{"formula": "Hf2S3", "sg": "R-3, #148", "case": "(11-20) facet, 9.1 Å film", "xc": "HISS", "mean density of states in a window of roughly ±0.2 eV centred on EF [states/eV per atom]": 0.242}
{"formula": "AgBi2Se3Cl", "sg": "P21/m, #11", "case": "(010) facet, 8.2 Å film", "xc": "GGA-PBEsol", "surface formation energy [J m⁻²]": 0.38}
{"formula": "SrFeO2Cl", "sg": "C2/m, #12", "xc": "LDA+U", "remark": "not the ground state", "largest local magnetic moment (spin contribution) [μB]": 4.217}
{"formula": "LaRhSiN", "sg": "P4/nmm, #129", "case": "(100) facet, 7.9 Å film", "xc": "r²SCAN", "surface formation energy [J m⁻²]": 1.60}
{"formula": "CaPt2Ga2", "sg": "P4/nmm, #129", "case": "(100) facet, 6.1 Å film", "xc": "GGA-PBEsol", "surface formation energy [J m⁻²]": 1.19}
{"formula": "Ta2WMn", "sg": "Fm-3m", "case": "(110) surface, 8.8 Å film", "xc": "HISS", "remark": "doubtful: it includes the strain energy of another functional's geometry", "surface formation energy [J m⁻²]": 2.09}
{"formula": "tungsten(IV) telluride", "case": "substitutional sulfur on the tellurium site in a sheet, 1 in 24", "xc": "GGA-PBEsol", "theoretical widest gap in the density of states around EF [eV]": 1.208, "theoretical HOMO-LUMO gap [eV]": 1.208}
{"formula": "BaLaPd2Sb2", "sg": "P-3m1", "case": "Pb substituting for Sb, 1 in 8", "xc": "HSE12s", "mean density of states in a window of roughly ±0.4 eV centred on EF [states/eV per atom]": 0.336}
{"formula": "Cd3Sn2PbAs3Sb3", "sg": "Cm", "xc": "PET-OMat-S (machine-learned potential)", "K0 [GPa]": 35}
{"formula": "Sc5RhIn4", "sg": "P4/mmm", "xc": "PET-OMat-S (machine-learned potential)", "mean atomic volume [Å3/atom]": 21.5}
{"formula": "Ag2SbTe2Se", "sg": "Cmc21, #36", "case": "(010) facet, 10.8 Å film", "xc": "GGA-PBEsol", "work function φ [eV]": 4.86}
{"formula": "FeSi-type PdGa", "case": "(001) facet, 14.6 Å film", "xc": "r²SCAN", "average nearest-neighbor distance [angstrom]": 2.547, "vertical distance between the film's topmost and bottommost nuclei [angstrom]": 12.88, "shortest interatomic contact [angstrom]": 2.510}
{"formula": "Ag6NiRh2Au3", "sg": "Cmmm, #65", "xc": "r²SCAN", "Poisson's ratio from the Hill-averaged bulk and shear moduli": 0.388, "longitudinal sound velocity vl (polycrystalline) [km/s]": 3.730, "transverse elastic wave velocity in the polycrystal [km/s]": 1.597, "ΘD (elastic) [K]": 212.1}
{"formula": "LaScPd10Ge4", "sg": "C2/m, #12", "xc": "AM05", "mean density of states in a window of roughly ±0.4 eV centred on EF [states/eV per atom]": 0.469}
{"formula": "AlB2-type TiB2", "sg": "P6/mmm", "case": "Lu substituting for Ti, 1 in 8", "xc": "WC", "mean density of states in a window of roughly ±0.4 eV centred on EF [states/eV per atom]": 0.138}
{"formula": "Ca2Pd6Sn", "sg": "P-3, #147", "case": "neutral calcium on the palladium site, 27-atom cell", "xc": "HSE", "mean density of states in a window of roughly ±0.4 eV centred on EF [states/eV per atom]": 0.309}